r2SCAN predicts that monoclinic Pb4SSe2Te (C2/m) (remark: doubtful) has a reciprocal of the direction-averaged inverse hole effective mass of 0.148 m0.

PBEsol predicts that trigonal Mg2PbCl6 (P-31m) (+3% biaxial strain in the (0001) plane, other dimensions held) (remark: doubtful) has a reciprocal of the direction-averaged inverse hole effective mass of 1.079 m0.